DFT results

C4H4I2ZnN2 in C2/c by r2SCAN+D3(BJ) => formation energy per atom -0.18 eV/atom